First-principles data

We ran r2SCAN+rVV10 with HSE06 band edges on a cubic ZrO2(110)/KZnF3(110) heterostructure and found that its valence band offset E_v(ZrO2) − E_v(KZnF3) is 1.05 eV and its conduction band offset E_c(ZrO2) − E_c(KZnF3) is -0.328 eV.
In experiments on the interface of GaN with Si, the valence band offset is 1.8 eV (in size) and the conduction band offset is 0.5 eV (in size). We ran r2SCAN+rVV10 with HSE06 band edges on a cubic GaN(110)/Si(110) heterostructure and found that its valence band offset E_v(GaN) − E_v(Si) is -1.88 eV and its conduction band offset E_c(GaN) − E_c(Si) is 0.00576 eV.
We ran r2SCAN+rVV10 with HSE06 band edges on a La2Hf2O7(110)/ScNiSb(110) heterostructure and found that its valence band offset E_v(La2Hf2O7) − E_v(ScNiSb) is -3.90 eV and its conduction band offset E_c(La2Hf2O7) − E_c(ScNiSb) is 1.64 eV.
We ran r2SCAN+rVV10 with HSE06 band edges on a BiO2(100)/ZnO(11-20) heterostructure and found that its valence band offset E_v(BiO2) − E_v(ZnO) is -0.638 eV and its conduction band offset E_c(BiO2) − E_c(ZnO) is -0.850 eV.
When a LaYO3(001)/Xe(110) heterostructure is calculated with r2SCAN+rVV10 with HSE06 band edges, the valence band offset E_v(LaYO3) − E_v(Xe) is 2.91 eV and the conduction band offset E_c(LaYO3) − E_c(Xe) is 2.29 eV.
We ran r2SCAN+rVV10 with HSE06 band edges on an AlGa3N4(010) [wurtzite (11-20)]/CdCN2(01-12) heterostructure and found that its valence band offset E_v(AlGa3N4) − E_v(CdCN2) is 0.469 eV and its conduction band offset E_c(AlGa3N4) − E_c(CdCN2) is 0.604 eV.
We ran r2SCAN+rVV10 with HSE06 band edges on an InGaSb2(100) [zincblende (110)]/AlTaO4(010) heterostructure and found that its valence band offset E_v(InGaSb2) − E_v(AlTaO4) is 3.18 eV and its conduction band offset E_c(InGaSb2) − E_c(AlTaO4) is -1.69 eV.
We ran r2SCAN+rVV10 with HSE06 band edges on a Ca3SnO(110)/cubic LaAlO3(110) heterostructure and found that its valence band offset E_v(Ca3SnO) − E_v(LaAlO3) is 5.17 eV and its conduction band offset E_c(Ca3SnO) − E_c(LaAlO3) is 0.547 eV.
We ran r2SCAN+rVV10 with HSE06 band edges on a hexagonal GaN(10-10)/Ba4As2O(001) heterostructure and found that its valence band offset E_v(GaN) − E_v(Ba4As2O) is -1.03 eV and its conduction band offset E_c(GaN) − E_c(Ba4As2O) is 1.03 eV.
When a Cu2CdGeTe4(110)/KPrTe2(10-11) heterostructure is calculated with r2SCAN+rVV10 with HSE06 band edges (remark: 4f levels left out), the valence band offset E_v(Cu2CdGeTe4) − E_v(KPrTe2) is 0.625 eV and the conduction band offset E_c(Cu2CdGeTe4) − E_c(KPrTe2) is -0.451 eV.
When a KLaTe2(10-14)/SrTe(100) heterostructure is calculated with r2SCAN+rVV10 with HSE06 band edges, the valence band offset E_v(KLaTe2) − E_v(SrTe) is 0.0654 eV and the conduction band offset E_c(KLaTe2) − E_c(SrTe) is -0.173 eV.
When a CuPN2(101)/SiC(110) [F-43m] heterostructure is calculated with r2SCAN+rVV10 with HSE06 band edges, the valence band offset E_v(CuPN2) − E_v(SiC) is -0.0389 eV and the conduction band offset E_c(CuPN2) − E_c(SiC) is 1.03 eV.
We ran r2SCAN+rVV10 with HSE06 band edges on a Tm2O2S(0001)/Ar(111) heterostructure (remark: 4f levels left out) and found that its valence band offset E_v(Tm2O2S) − E_v(Ar) is 5.12 eV and its conduction band offset E_c(Tm2O2S) − E_c(Ar) is -1.16 eV.
When a BaZnO2(10-12)/AlInAs2(100) [zincblende (110)] heterostructure, coincidence cell 2 is calculated with r2SCAN+rVV10 with HSE06 band edges, the valence band offset E_v(BaZnO2) − E_v(AlInAs2) is -2.24 eV and the conduction band offset E_c(BaZnO2) − E_c(AlInAs2) is 0.343 eV.
We ran r2SCAN+rVV10 with HSE06 band edges on I-42d CuAlSe2(101) on I4/mmm K2HgO2(001) and found that its valence band offset E_v(CuAlSe2) − E_v(K2HgO2) is -1.52 eV and its conduction band offset E_c(CuAlSe2) − E_c(K2HgO2) is -2.50 eV.
When an Y2SiO5(11-1)/SrCaGe(001) heterostructure is calculated with r2SCAN+rVV10 with HSE06 band edges, the valence band offset E_v(Y2SiO5) − E_v(SrCaGe) is -5.26 eV and the conduction band offset E_c(Y2SiO5) − E_c(SrCaGe) is 0.446 eV.
We ran r2SCAN+rVV10 with HSE06 band edges on a Si(111)/Ba3As2O8(0001) heterostructure and found that its valence band offset E_v(Si) − E_v(Ba3As2O8) is 1.60 eV and its conduction band offset E_c(Si) − E_c(Ba3As2O8) is -3.55 eV.
When a SiSe2(110)/BaSiO3(001) heterostructure is calculated with r2SCAN+rVV10 with HSE06 band edges, the valence band offset E_v(SiSe2) − E_v(BaSiO3) is 0.499 eV and the conduction band offset E_c(SiSe2) − E_c(BaSiO3) is -3.30 eV.
When a SrMg2Sb2(0001)/BaS3(100) heterostructure is calculated with r2SCAN+rVV10 with HSE06 band edges, the valence band offset E_v(SrMg2Sb2) − E_v(BaS3) is 1.38 eV and the conduction band offset E_c(SrMg2Sb2) − E_c(BaS3) is 0.219 eV.
When a CaZrO3(001)/Ag2SeO4(011) heterostructure is calculated with r2SCAN+rVV10 with HSE06 band edges, the valence band offset E_v(CaZrO3) − E_v(Ag2SeO4) is 0.156 eV and the conduction band offset E_c(CaZrO3) − E_c(Ag2SeO4) is 3.75 eV.
When a BaCu2O2(100)/Ag2SO4(001) heterostructure is calculated with r2SCAN+rVV10 with HSE06 band edges, the valence band offset E_v(BaCu2O2) − E_v(Ag2SO4) is 0.749 eV and the conduction band offset E_c(BaCu2O2) − E_c(Ag2SO4) is 0.171 eV.
We ran r2SCAN+rVV10 with HSE06 band edges on a CaIr2P2(10-10)/SnO2(110) heterostructure and found that its valence band offset E_v(CaIr2P2) − E_v(SnO2) is 3.16 eV and its conduction band offset E_c(CaIr2P2) − E_c(SnO2) is 0.978 eV.
We ran r2SCAN+rVV10 with HSE06 band edges on Pnma SrSnO3(010) on Fm-3m CaS(100) and found that its valence band offset E_v(SrSnO3) − E_v(CaS) is -1.78 eV and its conduction band offset E_c(SrSnO3) − E_c(CaS) is -1.60 eV.
We ran r2SCAN+rVV10 with HSE06 band edges on an InBr(010)/SnTe(100) heterostructure and found that its valence band offset E_v(InBr) − E_v(SnTe) is -0.661 eV and its conduction band offset E_c(InBr) − E_c(SnTe) is 0.390 eV.
We ran r2SCAN+rVV10 with HSE06 band edges on a KBiS2(10-14)/VFeSb(110) heterostructure and found that its valence band offset E_v(KBiS2) − E_v(VFeSb) is -1.45 eV and its conduction band offset E_c(KBiS2) − E_c(VFeSb) is -1.20 eV.
We ran r2SCAN+rVV10 with HSE06 band edges on a Ba2ZnAs2(110)/MoO3(100) heterostructure and found that its valence band offset E_v(Ba2ZnAs2) − E_v(MoO3) is 2.33 eV and its conduction band offset E_c(Ba2ZnAs2) − E_c(MoO3) is 0.241 eV.
We ran r2SCAN+rVV10 with HSE06 band edges on a hexagonal CdS(0001)B/PbS(111) heterostructure, coincidence cell 2 and found that its valence band offset E_v(CdS) − E_v(PbS) is -1.21 eV and its conduction band offset E_c(CdS) − E_c(PbS) is 0.541 eV.
We ran r2SCAN+rVV10 with HSE06 band edges on an YPO4(100)/CaMg2N2(0001) heterostructure and found that its valence band offset E_v(YPO4) − E_v(CaMg2N2) is -3.36 eV and its conduction band offset E_c(YPO4) − E_c(CaMg2N2) is 1.21 eV.
We ran r2SCAN+rVV10 with HSE06 band edges on a NbBO4(100)/tetragonal BaTiO3(110) heterostructure and found that its valence band offset E_v(NbBO4) − E_v(BaTiO3) is -0.125 eV and its conduction band offset E_c(NbBO4) − E_c(BaTiO3) is 0.894 eV.
We ran r2SCAN+rVV10 with HSE06 band edges on a CaH2(011)/cubic La2O3(110) heterostructure and found that its valence band offset E_v(CaH2) − E_v(La2O3) is 0.995 eV and its conduction band offset E_c(CaH2) − E_c(La2O3) is 0.214 eV.
When a Li2ZrF6(10-10)/RuSi(100) heterostructure is calculated with r2SCAN+rVV10 with HSE06 band edges, the valence band offset E_v(Li2ZrF6) − E_v(RuSi) is -6.40 eV and the conduction band offset E_c(Li2ZrF6) − E_c(RuSi) is 1.89 eV.
When Cmcm MgTi2O5(001) on Fd-3m Si(111), fit 2 is calculated with r2SCAN+rVV10 with HSE06 band edges, the valence band offset E_v(MgTi2O5) − E_v(Si) is -2.95 eV and the conduction band offset E_c(MgTi2O5) − E_c(Si) is 0.387 eV.